DFT results

crystal & system & theory & remark & log10 of the equilibrium fractional coverage by the intact molecule at 400 °C, ignoring reactions \\
\hline
amorphous SiO2 with 4.1 OH per nm² & MoO2Cl2 adsorbed on a full inhibitor layer of tris(dimethylamino)(methyl)silane (bound by SiMe(NMe2)3 + H* → SiC5H15N2* + C2H7N; 1.4 per nm²), less one molecule per cell,, 1.45 nm² cell, gas at 10 Pa & transition-state theory on rev-vdW-DF2//r2SCAN+rVV10 & not checked against measurements; one patch of a glass that a learned potential made; the slab has a lower form; with estimated vibrations & -9.2 \\